polar o-ZrO2 with 6.25% of the cations replaced by Mn and 3.12% of the O sites left vacant as compensation, unstressed, disorder represented by a single Zr30Mn2O62 quasirandom cell | DFT (PBEsol) (remark: not checked against measurements) | polycrystalline bulk modulus in the Hill approximation 192 GPa | Hill average of the shear modulus, μH 89 GPa
polar o-ZrO2 co-doped on the cation sublattice with Y (12.5%) and Ta (12.5%), unstressed, disorder represented by a single Zr24Y4Ta4O64 quasirandom cell | r2SCAN meta-GGA (remark: not checked against measurements) | polycrystalline bulk modulus in the Hill approximation 181 GPa | Hill average of the shear modulus, μH 98 GPa
Gd-doped m-ZrO2 (P21/c), 12.5 cat% Gd, with 3.12% compensating O vacancies, unstressed, disorder represented by a single Zr28Gd4O62 quasirandom cell | r²SCAN+rVV10 (remark: not checked against measurements) | polycrystalline bulk modulus in the Hill approximation 177 GPa | Hill average of the shear modulus, μH 84 GPa
P42/nmc tetragonal Hf0.5Zr0.5O2, Fe on 18.8% of cation sites, compensating O vacancies on 4.69% of O sites, unstressed, disorder represented by a single Hf13Zr13Fe6O61 quasirandom cell | r²SCAN+rVV10 (remark: not checked against measurements; the tetragonal cell is distorted, and is tetragonal only on average) | polycrystalline bulk modulus in the Hill approximation 182 GPa | Hill average of the shear modulus, μH 75 GPa
polar o-Hf0.5Zr0.5O2 with 9.38% of the cations replaced by Pb and 4.69% of the O sites left vacant as compensation, unstressed, disorder represented by a single Zr15Hf14Pb3O61 quasirandom cell | DFT (PBEsol) (remark: not checked against measurements) | polycrystalline bulk modulus in the Hill approximation 160 GPa | Hill average of the shear modulus, μH 83 GPa
polar o-HfO2 with 9.38% of the cations replaced by Cd and 4.69% of the O sites left vacant as compensation, unstressed, disorder represented by a single Hf29Cd3O61 quasirandom cell | DFT-LDA (remark: not checked against measurements) | polycrystalline bulk modulus in the Hill approximation 218 GPa | Hill average of the shear modulus, μH 92 GPa
P42/nmc-phase ZrO2 with 6.25% Al and 6.25% Ga cation substitution, compensated by vacancies on 3.12% of the O sites, unstressed, disorder represented by a single Zr28Al2Ga2O62 quasirandom cell | r²SCAN+rVV10 (remark: not checked against measurements; the tetragonal cell is distorted, and is tetragonal only on average) | polycrystalline bulk modulus in the Hill approximation 199 GPa | Hill average of the shear modulus, μH 77 GPa
germanium-doped Hf0.5Zr0.5O2, monoclinic P21/c polymorph, 6.25% cation-site doping, unstressed, disorder represented by a single Hf15Zr15Ge2O64 quasirandom cell | r²SCAN+rVV10 (remark: not checked against measurements) | polycrystalline bulk modulus in the Hill approximation 212 GPa | Hill average of the shear modulus, μH 91 GPa
orthorhombic Pca21 HfO2 in which Y atoms clustered next to one another take 12.5% of the metal sites and 3.12% of the O atoms are removed to balance the charge, unstrained Hf28Y4O62 supercell | DFT-LDA (remark: not checked against measurements) | polycrystalline bulk modulus in the Hill approximation 230 GPa | Hill average of the shear modulus, μH 98 GPa
polar orthorhombic (Pca21) ZrO2 with Ge on 6.25% of the cation sites, unstressed, disorder represented by a single Zr30Ge2O64 quasirandom cell | DFT (PBEsol) (remark: not checked against measurements) | polycrystalline bulk modulus in the Hill approximation 190 GPa | Hill average of the shear modulus, μH 90 GPa
polar o-HfO2 co-doped on the cation sublattice with Sc (6.25%) and W (3.12%), unstressed, disorder represented by a single Hf29Sc2WO64 quasirandom cell | r²SCAN+rVV10 (remark: not checked against measurements) | polycrystalline bulk modulus in the Hill approximation 219 GPa | Hill average of the shear modulus, μH 117 GPa
polar orthorhombic (Pca21) Hf0.5Zr0.5O2 with Ce on 25% of the cation sites, unstressed, disorder represented by a single Hf12Zr12Ce8O64 quasirandom cell | r²SCAN+rVV10 (remark: not checked against measurements) | polycrystalline bulk modulus in the Hill approximation 215 GPa | Hill average of the shear modulus, μH 93 GPa
polar orthorhombic (Pca21) ZrO2 with Si on 3.12% of the cation sites and uncompensated vacancies on 1.56% of the O sites, stress-free, one quasi-random Zr31SiO63 cell | DFT-LDA (remark: not checked against measurements) | polycrystalline bulk modulus in the Hill approximation 219 GPa | Hill average of the shear modulus, μH 103 GPa
polar orthorhombic (Pca21) Hf0.5Zr0.5O2 with Ga on 6.25% of the cation sites and F on 3.12% of the anion sites, unstressed, disorder represented by a single Hf15Zr15Ga2O62F2 quasirandom cell | DFT (PBEsol) (remark: not checked against measurements) | polycrystalline bulk modulus in the Hill approximation 197 GPa | Hill average of the shear modulus, μH 97 GPa
tetragonal (P42/nmc) ZrO2 with Nb on 3.12% of the cation sites and N on 1.56% of the anion sites, stress-free, one quasi-random Zr31NbO63N cell | r²SCAN+rVV10 (remark: not checked against measurements) | polycrystalline bulk modulus in the Hill approximation 193 GPa | Hill average of the shear modulus, μH 74 GPa
polar o-Hf0.5Zr0.5O2 with 18.8% of the cations replaced by Er and 4.69% of the O sites left vacant as compensation, unstressed, disorder represented by a single Hf13Zr13Er6O61 quasirandom cell | DFT (PBEsol) (remark: not checked against measurements; a more distorted form of the stress-free polar phase is lower) | polycrystalline bulk modulus in the Hill approximation 199 GPa | Hill average of the shear modulus, μH 85 GPa